With DFT-r2SCAN, we obtain for ordered AlP<sub>0.75</sub>As<sub>0.25</sub> (Cm) (uniaxial strain ∥ [010]: -3.6%) a CBM effective mass of 0.32 m₀. With DFT-PBEsol, we obtain for NbP (Fm-3m) a near-Fermi-level density of states (DOS, window half-width ≈ 0.2 eV) of 0.778 states/eV per atom and an energy relative to the I41md phase of 421.8 meV/atom. With DFT-r2SCAN, we obtain for Cu<sub>2</sub>ZnGeTe<sub>4</sub> (I-42m) (uniaxial strain ∥ [001]: +3%) (remark: without LO-TO splitting) a highest-frequency Γ mode without LO–TO splitting of 221 1/cm. Calculations on FePd (R-3m) (-3% biaxial strain in the (0001) plane) with MACE-MPA-0 (machine-learned potential) yield an E(ε) − E(0) of 30.72 meV/atom and a mean in-plane stress σ<sub>∥</sub> (positive = tensile) of -12.62 GPa.